| formula | space group | method | calculated min. direct gap [eV] | calculated E_gap with SO coupling [eV] |
|---|---|---|---|---|
| KNbTeO6 | #46 | r²SCAN | 3.37 | 3.14 |